WHfN2 (space group P-6, no. 174); GGA-PBE; mean atomic volume 11.7 Å³ per atom